Computed values

Task: estimate the N12 result for CoAg4Al3 in R3m (no spin).
Answer: electronic DOS in a window of about ±0.4 eV centered on the Fermi energy 0.466 states/eV per atom

Task: estimate the HSE06 result for cadmium lead arsenide (CdPbAs$_2$) in Ama2, No. 40 (keeping the CdSnAs$_2$ lattice).
Answer: electronic DOS in a window of about ±0.4 eV centered on the Fermi energy 0.078 states/eV per atom

Q: What does r2SCAN+rVV10 give for Ti2Co8Zn3InGa2 in I4/mmm?
A: The electronic DOS in a window of about ±0.4 eV centered on the Fermi energy is 0.416 states/eV per atom.

Q: What does LDA give for YB12 in Fm-3m?
A: The electronic DOS in a window of about ±0.4 eV centered on the Fermi energy is 0.077 states/eV per atom.

Task: estimate the PBEsol result for Ta7NbC4 in Pm.
Answer: electronic DOS in a window of about ±0.4 eV centered on the Fermi energy 0.280 states/eV per atom

Q: What does MN15-L give for CoNiAg14 in Cmmm?
A: The electronic DOS in a window of about ±0.4 eV centered on the Fermi energy is 0.366 states/eV per atom, the spin polarisation in the vicinity of the Fermi level is 5.87 % and the largest on-site spin moment is 2.225 Bohr magnetons.

Q: What does LAK give for Sn$_2$SbTe$_2$Se in Pm, No. 6?
A: The electronic DOS in a window of about ±0.4 eV centered on the Fermi energy is 0.202 states/eV per atom.

Q: What does PBEsol give for pyrite-type platinum diantimonide in Pa$\bar{3}$, No. 205?
A: The electronic DOS in a window of about ±0.4 eV centered on the Fermi energy is 0.178 states/eV per atom.